Calculated properties

Formula & Symmetry & Case & Functional & Remark & Result & expt. \\
\hline
tetragonal YIrAsO & #129 & - & DFT (PBEsol) & - & density of states within about 0.4 eV of the Fermi energy 0.301 states/eV per atom & - \\
Sn5GeSi4 & Cm & neutral Ge interstitial, 30-atom cell, from the pure elements & DFT (PBEsol) & - & energy of formation 2.50 eV & - \\
LaNi2Si2 & P4/nmm & neutral La vacancy, 30-atom cell, from the pure elements & hybrid DFT (HSE06) & doubtful: it includes the strain energy of another functional's geometry & energy of formation 4.92 eV & - \\
rhombohedral La6Al7(10-11) & #166 & film thickness 9.9 Å & r2SCAN+rVV10 & - & workfunction 2.89 eV & - \\
orthorhombic SrCaAg3 & #63 & - & r2SCAN+SOC & - & density of states within about 0.2 eV of the Fermi energy 0.455 states/eV per atom & - \\
tetragonal Sc2PdCu2 & #139 & - & DFT (PBEsol) & - & E_f -0.50 eV/atom & - \\
tetragonal Ca2Zn3Ga4Al & #115 & - & DFT (r2SCAN) & - & a-axis length 4.094 Å; c lattice constant 11.23 Å & - \\
NaAgInGaTe4 & I-4 & - & PET-OMat-S+D3(BJ) (machine-learned potential) & - & E_f -0.33 eV/atom & - \\
tetragonal ScZrRuGa(110) & #99 & film thickness 11.5 Å & DFT (PBEsol) & - & specific surface energy 1.82 J/m² & - \\
orthorhombic manganese selenate (MnSeO4) & #62 & N atom occupying an O lattice site (2-fold site), x_N = 6.25% & DFT (PBEsol) & not the ground state & M_tot per cell 19 μ_B; maximum spin magnetic moment on a single atom 4.154 μ_B & - \\
tetragonal Fr2MgF4 & #139 & - & DFT (PBEsol) & - & calculated min. direct gap 5.653 eV & - \\
orthorhombic SrPb3Ti4O12 & #38 & In atom occupying a Pb lattice site (site 1 of 3), substituted fraction x = 1/6 & r2SCAN+rVV10 & doubtful: it relaxed to a cell whose proportions differ from the given one's by over 8% & M_tot per cell 1 μ_B; maximum spin magnetic moment on a single atom 0.259 μ_B & - \\
AgCuAl2Te4 & I-42m & - & hybrid DFT (HSE06) & - & electron effective mass 0.15 m₀ & - \\
tetragonal In2GaP3 & #115 & neutral H interstitial, supercell size: 24 atoms & DFT (r2SCAN) & - & max. displacement of host atoms 1.176 Å & - \\
K5AuO2Te & P4/mmm & neutral Te vacancy, 36-atom cell, from the pure elements & hybrid DFT (HSE06) & doubtful: it includes the strain energy of another functional's geometry & energy of formation 4.22 eV & - \\
ε1-copper germanide(100) & #59 & film thickness 8.3 Å & WC & - & density of states within about 0.2 eV of the Fermi energy 0.265 states/eV per atom & - \\
MgCdI4 & P2/m & - & DFT (r2SCAN) & - & calculated min. direct gap 2.627 eV & - \\
tetragonal ThCuPO(100) & #129 & film thickness 3.9 Å & HSEsol & - & calculated band gap 0.50 eV & - \\
K2TiWN4 & I-4 & neutral K vacancy (site 1 of 2), 40-atom cell & hybrid DFT (HSE06) & doubtful & M_tot per cell 0.500 μ_B; maximum spin magnetic moment on a single atom 0.036 μ_B & - \\
RuNi2Al3 & P4/mmm & (101) surface, 8.4 Å film & rMS-RPBEl & - & workfunction 4.31 eV & - \\
Y3Co2 & - & (0001) slab, ~12 Å thick, outermost Y replaced by La & HSEsol & - & workfunction 2.17 eV & - \\
OsSbTe & P21/c & (110) surface, 8.9 Å film & HSE03 & doubtful: it includes the strain energy of another functional's geometry & specific surface energy 1.60 J/m² & - \\
CoPtNi6 & P4/mmm & - & DFT (r2SCAN) & - & density of states within about 0.4 eV of the Fermi energy 1.091 states/eV per atom; degree of spin polarisation around EF -71.04 %; maximum spin magnetic moment on a single atom 2.028 μ_B & - \\
ScGa11Ge6O30 & P1 & - & MACE-MPA-0 (machine-learned potential) & - & compression modulus 143 GPa & - \\
MgYSc4Se8 & R3m & Cl substituting for Se (next to 1 Mg and 3 Sc), 1 in 16 & r2SCAN+SOC & - & density of states within about 0.4 eV of the Fermi energy 0.557 states/eV per atom & - \\
monoclinic AuAsTe(100) & #12 & film thickness 17.7 Å & MS0 & doubtful & density of states within about 0.2 eV of the Fermi energy 0.342 states/eV per atom & - \\
monoclinic La8AuZn2 & #12 & - & hybrid DFT (HSE06) & - & density of states within about 0.4 eV of the Fermi energy 0.855 states/eV per atom & - \\
orthorhombic magnesium orthogermanate (Mg2GeO4) & #70 & neutral vacancy on the Ge sublattice, pure-element reservoirs, 28-atom supercell & DFT (r2SCAN) & - & energy of formation 11.22 eV & - \\
MnCoPtAl & F-43m & (110) surface, 6.3 Å film & DFT (r2SCAN) & - & magnetization M 1.38 μB per atom & - \\
monoclinic Ag2Cu & #12 & Cd atom occupying an Ag lattice site (site 3 of 3), substituted fraction x = 1/24 & hybrid DFT (HSE06) & - & energy of substitution -0.32 eV & - \\
orthorhombic dicobalt silicide (Co2Si) & #62 & (110) facet, film thickness 4.4 Å & DFT (r2SCAN) & - & calculated band gap 0.00 eV & bulk Co2Si (Pnma): band gap 0 eV (metallic, no gap) \\
monoclinic Cd2Mg3ZnS6 & #6 & - & hybrid DFT (HSE06) & doubtful: it includes the strain energy of another functional's geometry & excess enthalpy over a mechanical mixture of R3m CdZn2S3 and R3m CdMg2S3 2.522 meV atom⁻¹ & - \\